DFT results

RbLi2Au3 (P-3m1) by DFT-PBE → polycrystalline transverse sound velocity 1.221 km/s, elastic Debye temperature θ_D 141.2 K
Ga4SbP3 (P-43m) by PET-MAD-S 1.6 (machine-learned potential) → polycrystalline transverse sound velocity 3.068 km/s, elastic Debye temperature θ_D 360.2 K
Hf3Zr2TiN6 (P2/m) by PET-OMat-S (machine-learned potential) → polycrystalline transverse sound velocity 3.644 km/s, elastic Debye temperature θ_D 533.9 K
PdNiAg2 (Pmmm) by DFT-PBE → polycrystalline transverse sound velocity 1.911 km/s, elastic Debye temperature θ_D 257.6 K
Cs3LaLu2S6 (C2/m) by DFT-PBEsol → polycrystalline transverse sound velocity 2.217 km/s, elastic Debye temperature θ_D 240.6 K
Si4Ge3C (P-43m) by SevenNet-l3i5 (machine-learned potential) → polycrystalline transverse sound velocity 3.130 km/s, elastic Debye temperature θ_D 392.2 K
SnSi3Ge3C (Cm) by PET-MAD-S 1.6 (machine-learned potential) → polycrystalline transverse sound velocity 3.232 km/s, elastic Debye temperature θ_D 396.1 K
PbSi5Ge4C2 (Cm) by PET-MAD-S 1.6 (machine-learned potential) → polycrystalline transverse sound velocity 3.352 km/s, elastic Debye temperature θ_D 417.6 K
HfZr3Mn8 (P3m1) by PET-OMat-S (machine-learned potential) → polycrystalline transverse sound velocity 1.991 km/s, elastic Debye temperature θ_D 276.2 K
RuIrW2O10 (Cm) by PET-OMat-S (machine-learned potential) → polycrystalline transverse sound velocity 3.459 km/s, elastic Debye temperature θ_D 482.9 K
Nb6InPb (Pm-3) by PET-MAD-S 1.6 (machine-learned potential) → polycrystalline transverse sound velocity 2.322 km/s, elastic Debye temperature θ_D 290.5 K
Ni2PtPd3Si3 (Amm2) by PET-OMat-S (machine-learned potential) → polycrystalline transverse sound velocity 2.148 km/s, elastic Debye temperature θ_D 302.2 K